Computed values

Formula, Symmetry, Functional, Result
BaRu2O6, Pbam, r2SCAN+SOC, orbital magnetic moment of ruthenium with spins along the b axis -0.022 μ_B; mL(Ru) with spins along the c direction -0.014 μ_B
K3Y2CrSe6, C2/m, r2SCAN+SOC, Cr orbital magnetic moment (spin quantization axis along [102]) 0.003 μ_B; orbital magnetic moment of chromium with spins along the b axis 0.002 μ_B
FeNi2, Immm, r2SCAN+SOC, mL(Fe) with spins along the c direction 0.059 μ_B; orbital moment per Fe atom (M ∥ a) 0.047 μ_B
ZrNb2Fe9, R-3m, r2SCAN+SOC, mL(Zr) with spins along the c direction -0.018 μ_B; orbital moment per Zr atom (M ∥ a) -0.013 μ_B
ThCr4Al8, I4/mmm, r2SCAN+SOC, mL(Cr) with spins along the c direction -0.002 μ_B; orbital moment per Cr atom (M ∥ a) -0.014 μ_B
CrNi4, I4/m, r2SCAN+SOC, mL(Cr) with spins along the c direction 0.006 μ_B; mL(Ni) with spins along the c direction 0.002 μ_B; orbital moment per Cr atom (M ∥ a) 0.011 μ_B; orbital moment per Ni atom (M ∥ a) -0.008 μ_B
TaVRhPt, Pmmm, r2SCAN+SOC, orbital magnetic moment of vanadium with spins along the b axis -0.056 μ_B; mL(Pt) with spins along the c direction -0.003 μ_B
Fr3MnBr5, I4/mcm, r2SCAN+SOC, mL(Mn) with spins along the c direction 0.013 μ_B; orbital moment per Mn atom (M ∥ a) 0.014 μ_B
Y2Ru3Ga, P63/mmc, r2SCAN+SOC, mL(Ru) with spins along the c direction 0.052 μ_B; mL(Ga) with spins along the c direction -0.002 μ_B; orbital moment per Y atom (M ∥ a) -0.011 μ_B; orbital moment per Ru atom (M ∥ a) 0.053 μ_B; orbital moment per Ga atom (M ∥ a) -0.005 μ_B
Mn2FePt5, Cmmm, r2SCAN+SOC, mL(Mn) with spins along the c direction 0.024 μ_B; mL(Fe) with spins along the c direction 0.074 μ_B; orbital magnetic moment of manganese with spins along the b axis 0.021 μ_B; orbital magnetic moment of iron with spins along the b axis 0.070 μ_B
KCrVCl6, P-31c, r2SCAN+SOC, mL(Cr) with spins along the c direction -0.016 μ_B; Cr orbital magnetic moment (spin quantization axis along [1 −1 0]) -0.017 μ_B
Fe5Rh2Pt, I4/mmm, r2SCAN+SOC, mL(Rh) with spins along the c direction 0.064 μ_B; mL(Pt) with spins along the c direction 0.128 μ_B; orbital moment per Rh atom (M ∥ a) 0.063 μ_B; orbital moment per Pt atom (M ∥ a) 0.134 μ_B